According to r2SCAN+rVV10, Cu(001) on TaN-ended TaN(11−21) (ε-TaN structure) has an interfacial work of separation of 2.59 J/m2, a work of adhesion (limited to the metal's work of cohesion) of 2.59 J/m2, a Young's contact angle of 73.5 degrees and an interfacial distance of 1.96 Å.